{"formula": "Pd2Ni3PtSi4", "sg": "Amm2", "xc": "DFT-r2SCAN", "density of states within about 0.4 eV of the Fermi level [states/eV per atom]": 0.173, "shear modulus (Hill average) [GPa]": 57.39, "Young's modulus (Hill average) [GPa]": 157.2, "energy of mixing from PdNi2Si2 and PdPt2Si2 in the P4/mbm structure [meV/atom]": 21.23, "Poisson's ratio (Hill average)": 0.370, "longitudinal speed of sound in a polycrystal [km/s]": 5.491}
{"formula": "CuRhMg2Ba4", "sg": "P-6m2", "case": "gold replacing copper, 1/4 substitution", "xc": "DFT-HSE06", "density of states within about 0.4 eV of the Fermi level [states/eV per atom]": 0.699}
{"formula": "1T-TiTe2", "sg": "P-3m1", "xc": "vdW-DF3-opt2", "density of states within about 0.4 eV of the Fermi level [states/eV per atom]": 0.538}
{"formula": "Hf8C5N3", "sg": "R-3m", "xc": "DFT-PBEsol", "density of states within about 0.4 eV of the Fermi level [states/eV per atom]": 0.205}